Simulation summary

r2SCAN+rVV10 gives the reaction PH3(g) → PH2* + H* (dissociative adsorption) at the two atoms of the upper terrace's last dimer (bare Si and bare Si) on clean stepped Si(001)-2×1 with rebonded SB steps (4.73 nm² surface cell) (remark: a bare dimer is flat rather than buckled in some state; the steps were kept buckled, though a level form with spins is lower in some methods) a P-Si distance at the transition state (a bond that the reaction forms) of 2.29 Å, a H-Si distance at the transition state (a bond that the reaction forms) of 2.09 Å, a P-H distance at the transition state (a bond that the reaction breaks) of 1.56 Å and a lower bound on the transition state's imaginary frequency of 912 cm-1.
r2SCAN+rVV10 predicts that the reaction PH3(g) → PH2* + H* (dissociative adsorption) at the two atoms of one dimer (bare Si and bare Si) on clean Si(001)-(2×1) with a single subsurface P dopant atom just under the site (2.36 nm² surface cell) has a P-Si distance at the transition state (a bond that the reaction forms) of 2.28 Å, a H-Si distance at the transition state (a bond that the reaction forms) of 2.08 Å, a P-H distance at the transition state (a bond that the reaction breaks) of 1.56 Å and a lower bound on the transition state's imaginary frequency of 890 cm-1.
r2SCAN+rVV10 gives the reaction PH3(g) → PH2* + H* (dissociative adsorption) at the two atoms of one dimer (bare Si and bare Si) on clean Ge(001)-2×1, with its top layer of Si (2.56 nm² cell) a P-Si distance at the transition state (a bond that the reaction forms) of 2.28 Å, a H-Si distance at the transition state (a bond that the reaction forms) of 2.05 Å, a P-H distance at the transition state (a bond that the reaction breaks) of 1.57 Å and a lower bound on the transition state's imaginary frequency of 888 cm-1.
r2SCAN+rVV10 gives the reaction PH3(g) → PH2* + H* (dissociative adsorption) at the two atoms of one dimer (bare Si and bare Si) on bare Si(001)-2×1 surface with one Ga atom occupying the closest equivalent top-layer position that has no bond to the site (2.36 nm² surface cell) a P-Si distance at the transition state (a bond that the reaction forms) of 2.28 Å, a H-Si distance at the transition state (a bond that the reaction forms) of 2.08 Å, a P-H distance at the transition state (a bond that the reaction breaks) of 1.56 Å and a lower bound on the transition state's imaginary frequency of 893 cm-1.